Within BEEF-vdW, the (010) surface plane of Sc5HfN6 in C2/m, #12 (9.5 Å film) is found to have an average DOS within approximately ±0.2 eV of the Fermi level of 0.242 states/eV per atom. A (100) surface slab of CoPt2Ni (about 9 Å thick ({110} on the underlying tetragonal axes), with Pd for the outermost Pt) was studied in DFT-PBEsol, where its E_vac − EF equals 4.98 eV.